1. LaCl3(10-10), reaction La* + 3 Cl* + 2 CH3SH(g) → La vacancy + LaCl(SCH3)2(g) + 2 HCl(g) at a top La atom (originally bonded to 8 Cl), 1.96 nm² surface cell: r²SCAN+rVV10 (remark: this method missed its lab check on which materials etch) overall reaction energy per atom removed 6.63 eV
2. amorphous InGaZnO4 slab bearing 6.9 OH per square nanometer of surface, band of the bend of OH bonded to two Zn (the higher in wavenumber of 2 such; one mode per cell) at the reacting site after the step O-H* + SiH3(NiPr2) → O-SiH3* + HNiPr2, cell area 1.2 nm²: GGA-PBEsol (remark: not checked against measurements; one small patch, and a learned potential made the glass; the product may have lower forms) infrared intensity (per cell, field normal to the surface) 0.0 km/mol
3. gaseous Cr(CO)4(NMe3), name: tetracarbonyl(trimethylamine)chromium: ωB97M-V//ωB97X-D3(BJ) (remark: not checked against measurements; far from the other functionals; the double hybrid and the other functionals disagree; a ground state's spin is unsure) adiabatic ionization energy 6.32 eV
4. CoSi (P213), interstitial Br (Br_{i}) diffusion, on the way Br takes a site of Co and pushes that atom out, at the highest saddle for diffusion in three dimensions, Br next to 2 Co and 3 Si, host Co/Si displaced off the lattice sites: r²SCAN shortest Br-Co distance 2.04 Å, shortest Br-Si distance 2.19 Å, distance of Br from the nearest ideal Co site (a vacated one) 1.27 Å, distance of Br from the nearest vacated Si site 1.5 Å
5. the reaction Rh(EtCp)(CO)2* + H* → Rh(CO)2* + EtCpH* on Rh(111) precovered with 10.2 H per nm², 1.57 nm² cell, EtCpH: 1-ethylcyclopentadiene: optB88-vdW//rev-vdW-DF2 (remark: the same calculation in rev-vdW-DF2 missed its lab check on clean surfaces' barriers; the barrier may be too high, as the path starts above the reactants' lowest state; the clean surface's value is doubtful; the clean surface's cell may differ in width) energy of the transition state less that on the clean surface, both relative to the gas 1.08 eV
6. CH3CHCHC* → CH2CHCHC* + H* on the Al-terminated Ni2Al3(10-11) surface: RPBE//rev-vdW-DF2 (remark: not checked against measurements) reaction energy (each species adsorbed separately) -0.13 eV
7. antipolar orthorhombic (Pbca) Hf0.5Zr0.5O2 with Sr on 3.12% of the cation sites and compensating vacancies on 1.56% of the O sites, clamped to the polar phase's (001) plane at -2% biaxial strain, in its own lowest orientation, one quasi-random Zr16Hf15SrO63 cell: HSE06 on r²SCAN+rVV10 geometries (remark: not checked against measurements) computed band gap (counting any defect levels) 5.59 eV
8. regular Hf-O bond near the interface of an orthorhombic HfO2(100) film on amorphous SiO2, 0.6 Å into the orthorhombic HfO2 from interface 1, total charge 0, reaction: Hf-O + HF → Hf-F + H-O: r²SCAN (remark: one path at one site in one model; only H's modes are counted, with one too many at the saddle; not checked against measurements) zero-point correction to the forward barrier (with hydrogen) 0.018 eV, zero-point correction to the forward barrier (with deuterium) 0.013 eV, zero-point correction to the reverse barrier (with hydrogen) 0.006 eV, zero-point correction to the reverse barrier (with deuterium) 0.004 eV, zero-point correction to the reaction energy (with hydrogen) 0.012 eV, zero-point correction to the reaction energy (with deuterium) 0.009 eV
9. gaseous Cr(acac)3, name: tris(acetylacetonato)chromium: PBE0-D3(BJ)//ωB97X-D3(BJ) (remark: not checked against measurements; a ground state's spin is unsure; this method's vertical and adiabatic electronic energies are in an impossible order, so at least one is poor) adiabatic electron affinity 0.29 eV
10. ordered PbZr0.5Ti0.5O3 (R3m), Nb substitutional on Pb, lattice site of multiplicity 3 and Wyckoff letter a, bonded to 9 O, bond lengths averaging 2.77 Å: G0W0 from r²SCAN + r²SCAN relaxation energies (remark: less sure for a partly filled d or f shell; a charge may not be stable; the host's gap is unsure; not converged with the cell's size; not checked against measurements) transition level above valence band (0/-1) 3.41 eV
11. wet-etch step in which aqueous F⁻ breaks the Si-O bond of the SiO2 cluster model SiF3-OSi(OH)3, 1 extra explicit H2O, 1 M etchant, associative mechanism: PBE0-D3(BJ)/SMD//B3LYP-D4 (remark: this method missed its lab check; with so few waters the separated reactants lie too high, so the etchant seems too reactive) Gibbs energy of the product complex relative to the separated reactants (25 °C) -64.3 kJ/mol
12. Cl substituting for Si at the coincidence interface of tetragonal MoSi2(110) with N-terminated WC-type TaN(0001), one solute atom per 0.71 nm², matched at 4:9 surface cells, rotated by 0.1°, TaN strained by 2.8% and 2.5%: RPBE (remark: the same calculation in r2SCAN missed its lab check; an idealized interface, with no sites tried inside the TaN; the fracture surfaces are metastable) Rice-Wang change in the work of separation per solute atom (negative if embrittling) (solute on the TaN fracture surface) -2.95 eV
13. amorphous SiO2 bearing 4.1 OH groups per square nanometer, C atom (in a molecule with no bond to the surface; bonded to H, 2 C and Hf; one of 10 alike) of intact adsorbed HfCp2Cl2, surface coverage 0.69 nm⁻²: PBEsol ΔSCF on r²SCAN+rVV10 geometries (remark: not checked against measurements; one small patch, and a learned potential made the glass; the surface is metastable, as it has a lower form) core-level C 1s binding-energy shift (relative to C bonded to H, 2 C and Hf in gaseous HfCp2Cl2) -0.50 eV
14. hydroxylated α-Al2O3(0001) with a bridging OH density of 15.3 nm⁻², band of the antisymmetric Al-O stretch of O bonded to three Al (one mode per cell) at the reacting site after the step O-SiMe3* + Al2Me6 → O-Al2Me5* + SiMe4 (earlier: SiMe3(NMe2) binds at O-H and loses NMe2 as HNMe2), cell area 1.4 nm²: r²SCAN+rVV10 (remark: such values missed their lab check in r2SCAN+rVV10; the product may have lower forms) harmonic wavenumber 791 cm-1
15. amorphous In-Ga mixed oxide with a molar In-to-Ga ratio of 1:5, Ga atom (bonded to 4 O; 2.88 Å from the defect) at an O vacancy (charge +2; the missing O was bonded to 2 Ga; nearest metals Ga at 2.7 Å, Ga at 2.7 Å, Ga at 2.9 Å, Ga at 2.9 Å and Ga at 3.4 Å): HSE06 on r²SCAN geometries (remark: such values missed their lab check; a learned potential made the glass; includes a lasting rearrangement of the glass) quadrupole coupling C_Q of ⁷¹Ga -25.3 MHz
16. zinc-blende SiC, Y substitutional on Si, neutral charge state, 1 unpaired electron, defect concentration 1 × 10²⁰ cm⁻³, T = 300 K, RTA: HSE06 (partly with r²SCAN force constants) + T-matrix and Boltzmann transport (remark: the same calculation in r2SCAN missed its lab check; leaves out scattering by the defect's spin or reorientation; may not be converged in the phonon mesh; from a small supercell, whose images affect the defect strongly) phonon frequency (below which 50% of the heat is carried) 2.6 THz, phonon mean free path (below which 50% of the heat is carried) 550 nm